DFT results

1. heavily doped GaAs (F-43m) with 3.12% substitution of Ga by Zn ([Zn] = 6.9×10²⁰ cm⁻³), neutral dopants on a regular lattice, r2SCAN cell of the dopant-free crystal, SOC off: HSE06 on r2SCAN geometries (remark: not checked against measurements) Fermi level below the valence band edge (undoped host with as many holes in rigid bands) 0.228 eV, density of states at the Fermi level (undoped host with as many holes in rigid bands) 4.7e+21 per eV per cm³
2. GaAs (F-43m) at 6.25% Be occupancy of the Ga site (1.4×10²¹ Be atoms per cm³), neutral dopants on a regular lattice, r2SCAN cell of the dopant-free crystal, SOC off: HSE06 on r2SCAN geometries (remark: not checked against measurements) Fermi level below the valence band edge 0.353 eV, Fermi level below the conduction band edge 1.684 eV